DFT results

Calculations on Mg5SSe4 (space group I-4, tetragonal) with r2SCAN yield a C44 of 27.05 GPa, a highest zone-center phonon frequency of the computed cell of 323.8 cm⁻¹, a Poisson's ratio ν_H in the Hill approximation of 0.342, a longitudinal wave velocity of the polycrystalline aggregate of 4.992 km/s, a polycrystalline shear wave velocity of 2.445 km/s and a Debye temperature derived from elastic moduli of 277.6 K.

With PET-MAD-S 1.6 (machine-learned potential), we obtain for Pd3RhSc4 (space group P4/mmm, tetragonal) a C44 of 44.29 GPa, a Poisson's ratio ν_H in the Hill approximation of 0.332, a longitudinal wave velocity of the polycrystalline aggregate of 4.782 km/s, a polycrystalline shear wave velocity of 2.397 km/s and a Debye temperature derived from elastic moduli of 308.2 K.

Calculations on NiSbO4 (space group I41md, tetragonal) with CHGNet 0.3.0 (machine-learned potential) yield a C44 of 33.34 GPa, a highest zone-center phonon frequency of the computed cell of 635.2 cm⁻¹, a Poisson's ratio ν_H in the Hill approximation of 0.373, a longitudinal wave velocity of the polycrystalline aggregate of 5.085 km/s, a polycrystalline shear wave velocity of 2.290 km/s and a Debye temperature derived from elastic moduli of 344.6 K.

With EAM (force field), we obtain for Co5Cu2 (space group P3m1) a C44 of 54.53 GPa and a Poisson's ratio ν_H in the Hill approximation of 0.327.

Calculations on Al4NiPtCu2 (space group P4/mmm, tetragonal) with MACE-MPA-0 (machine-learned potential) yield a C44 of 84.07 GPa, a highest zone-center phonon frequency of the computed cell of 352.2 cm⁻¹, a formation energy referenced to the P4/mmm phases of Pt3NiAl4 and Cu3NiAl4 of -20.95 meV atom⁻¹, a Poisson's ratio ν_H in the Hill approximation of 0.394, a longitudinal wave velocity of the polycrystalline aggregate of 5.152 km/s and a polycrystalline shear wave velocity of 2.152 km/s.

Calculations on ZrRa2O4 (space group I4/mmm, tetragonal) with PET-MAD-S 1.6 (machine-learned potential) yield a C44 of 34.78 GPa, a Poisson's ratio ν_H in the Hill approximation of 0.282, a longitudinal wave velocity of the polycrystalline aggregate of 4.426 km/s, a polycrystalline shear wave velocity of 2.438 km/s and a Debye temperature derived from elastic moduli of 307.8 K.

Calculations on TaMn3Ni12 (space group P4/mmm) with MACE-MPA-0 (machine-learned potential) yield a C44 of 126.6 GPa and a Poisson's ratio ν_H in the Hill approximation of 0.288.

With B3LYP, we obtain for AuRbO (space group I4/mmm, tetragonal) a C44 of 6.90 GPa, a Poisson's ratio ν_H in the Hill approximation of 0.316, a longitudinal wave velocity of the polycrystalline aggregate of 2.515 km/s, a polycrystalline shear wave velocity of 1.304 km/s and a Debye temperature derived from elastic moduli of 146.9 K.